Simulation summary

| crystal | functional | remark | mass density [g/cm3] |
|---|---|---|---|
| amorphous TiO2–Nb2O5–PbO (89 mol% TiO2, 4.7 mol% Nb2O5, 6.3 mol% PbO) | r2SCAN+rVV10 | a learned potential made the glass | 4.37 |
| amorphous Hf0.9Al0.1O0.88N0.72 | r2SCAN+rVV10 | a learned potential made the glass | 9.44 |